At the DFT-r2SCAN level, the (010) surface of MnS2 (Pnnm) (ending in S over Mn) shows an outer atoms move out from slab middle (S) of 0.13 Å.